Compound; System; Theory; Remark; Result
surface reaction Si2Cl6(ads) → 2 SiCl3(ads) on Si-terminated tetragonal MoSi2(112) with 6.5 Cl per nm² coadsorbed; periodic surface cell of 1.24 square nanometres; harmonic transition-state theory on rev-vdW-DF2; "this method missed its lab check on clean surfaces' barriers; the surface itself rearranges; the layer rearranges into a higher form than its reference, and a lower one may exist; may include a further rebuilding of the surface; a lower path, on which other bonds change too, may exist; may be too fast, as any rise to the separated fragments isn't counted"; "log10 of the forward rate constant in s⁻¹ (200 °C) -25.9; log10 of the forward rate constant in s⁻¹ (300 °C) -19.4; log10 of the forward rate constant in s⁻¹ (400 °C) -14.9; log10 of the reaction probability per collision from the gas (300 °C, if the layer doesn't block it) -32.3"
reaction Ir(EtCp)(cod)* + O* → Ir(cyclo[CCH2CH2CHCHCH2CH2CH])(EtCp)* + OH* on Ir(100); cod: 1,5-cyclooctadiene; harmonic transition-state theory on r²SCAN+rVV10//rev-vdW-DF2; "the same calculation in rev-vdW-DF2 missed its lab check on barriers; a lower minimum lies just before the saddle"; "log10 of the forward rate constant in s⁻¹ (200 °C, per site at unit coverages) -5.4; log10 of the forward rate constant in s⁻¹ (300 °C, per site at unit coverages) -2.2; log10 of the forward rate constant in s⁻¹ (400 °C, per site at unit coverages) 0.1"
CH3OH(a) → CH3(a) + OH(a), Ti5Si3(0001), Si/Ti termination; -; harmonic transition-state theory on optB88-vdW//rev-vdW-DF2; "the same calculation in rev-vdW-DF2 missed its lab check on barriers; the program warned about an electronic state"; "log10 of the forward rate constant in s⁻¹ (200 °C) 6.9; log10 of the forward rate constant in s⁻¹ (300 °C) 8.0; log10 of the forward rate constant in s⁻¹ (400 °C) 8.8; log10 of the backward rate constant in s⁻¹ (300 °C, per site at unit coverages) -19.4; log10 of the reaction probability per collision from the gas (300 °C) 0.0"
the reaction HI* + O* → OH* + I* on Al-terminated Ni2Al3(10-11); -; harmonic transition-state theory on rev-vdW-DF2; this method missed its lab check on barriers; "log10 of the forward rate constant in s⁻¹ (200 °C, per site at unit coverages) 10.5; log10 of the forward rate constant in s⁻¹ (300 °C, per site at unit coverages) 10.8; log10 of the forward rate constant in s⁻¹ (400 °C, per site at unit coverages) 11.0; log10 of the backward rate constant in s⁻¹ (300 °C, per site at unit coverages) -0.4"
MoOCl3* + B* → MoOCl2* + BCl* on Mo(110) (23.2 B/nm² precoverage); periodic surface cell of 1.12 square nanometres; harmonic transition-state theory on r²SCAN+rVV10//rev-vdW-DF2; "the same calculation in rev-vdW-DF2 missed its lab check on clean surfaces' barriers; may be too fast, as any rise to the separated fragments isn't counted"; "log10 of the forward rate constant in s⁻¹ (200 °C, per site at unit coverages) 1.4; log10 of the forward rate constant in s⁻¹ (300 °C, per site at unit coverages) 3.5; log10 of the forward rate constant in s⁻¹ (400 °C, per site at unit coverages) 5.0"
reaction Ni(tmeda)Cl2* → Ni(CH3N(CH2)CH2CH2N(CH3)CH3)Cl2* + H* on Al/Ni-terminated NiAl(110) precovered with 7.3 CH3 per nm²; 1.64 nm² cell, tmeda: tetramethylethylenediamine; harmonic transition-state theory on r²SCAN+rVV10//rev-vdW-DF2; "the same calculation in rev-vdW-DF2 missed its lab check on clean surfaces' barriers; may be too fast, as any rise to the separated fragments isn't counted; may be bound too weakly, as this method favours another spin; further bonds break past the saddle"; "log10 of the forward rate constant in s⁻¹ (200 °C) -0.7; log10 of the forward rate constant in s⁻¹ (300 °C) 1.7; log10 of the forward rate constant in s⁻¹ (400 °C) 3.5"
HCHO* → HCO* + H*, Al/Cu-terminated θ-CuAl2(101); -; harmonic transition-state theory on optB88-vdW//rev-vdW-DF2; the same calculation in rev-vdW-DF2 missed its lab check on barriers; "log10 of the forward rate constant in s⁻¹ (200 °C) 2.7; log10 of the forward rate constant in s⁻¹ (300 °C) 4.6; log10 of the forward rate constant in s⁻¹ (400 °C) 5.9; log10 of the reaction probability per collision from the gas (300 °C) 0.0"
the reaction CH3N(CH2)CH2* → CH2N(CH2)CH2* + H* on Pt(111); -; harmonic transition-state theory on RPBE//rev-vdW-DF2; -; "log10 of the forward rate constant in s⁻¹ (200 °C) 6.7; log10 of the forward rate constant in s⁻¹ (300 °C) 7.9; log10 of the forward rate constant in s⁻¹ (400 °C) 8.7; log10 of the backward rate constant in s⁻¹ (300 °C, per site at unit coverages) 4.9"
Ti(CH3)Cl3* → Ti(CH2)Cl3* + H* on Si-terminated C54-TiSi2(111) with 10.3 Cl/nm² preadsorbed; periodic surface cell of 1.36 square nanometres; harmonic transition-state theory on r²SCAN+rVV10//rev-vdW-DF2; "the same calculation in rev-vdW-DF2 missed its lab check on clean surfaces' barriers; the surface itself rearranges; the layer rearranges into a lower form than its reference; it may split as it lands; the layer has a lower arrangement that the search missed; counts from the reactant's rearranged layer; the top may be too high, as its layer is in a higher form than the reactant's; may include a further rebuilding of the surface; may be too fast, as any rise to the separated fragments isn't counted"; "log10 of the forward rate constant in s⁻¹ (200 °C) -8.8; log10 of the forward rate constant in s⁻¹ (300 °C) -5.3; log10 of the forward rate constant in s⁻¹ (400 °C) -2.8"
reaction Zr(CH3CH(CH2)CH3)Cp2Cl* → Zr(CH3C(CH2)CH3)Cp2Cl* + H* on Al-terminated D023-ZrAl3(110); -; harmonic transition-state theory on optB88-vdW//rev-vdW-DF2; the same calculation in rev-vdW-DF2 missed its lab check on barriers; "log10 of the forward rate constant in s⁻¹ (200 °C) 2.8; log10 of the forward rate constant in s⁻¹ (300 °C) 4.6; log10 of the forward rate constant in s⁻¹ (400 °C) 5.9; log10 of the backward rate constant in s⁻¹ (300 °C, per site at unit coverages) 5.4"
reaction Ru(tmm)(CO)2* → Ru(tmm)(CO)* + CO* on Al/Ru-terminated RuAl(110); tmm: trimethylenemethane; harmonic transition-state theory on r²SCAN+rVV10//rev-vdW-DF2; "the same calculation in rev-vdW-DF2 missed its lab check on barriers; the slab's lower magnetic state isn't used"; "log10 of the forward rate constant in s⁻¹ (200 °C) 9.9; log10 of the forward rate constant in s⁻¹ (300 °C) 10.5; log10 of the forward rate constant in s⁻¹ (400 °C) 10.9; log10 of the backward rate constant in s⁻¹ (300 °C, per site at unit coverages) 8.4"
Co(CO)* dissociation to Co* + CO* over Si-terminated CoSi2(111); -; harmonic transition-state theory on optB88-vdW//rev-vdW-DF2; "the same calculation in rev-vdW-DF2 missed its lab check on barriers; the barrier may be too low, as DFT didn't follow the whole path"; "log10 of the forward rate constant in s⁻¹ (200 °C) -4.2; log10 of the forward rate constant in s⁻¹ (300 °C) -1.3; log10 of the forward rate constant in s⁻¹ (400 °C) 0.7; log10 of the backward rate constant in s⁻¹ (300 °C, per site at unit coverages) 3.8"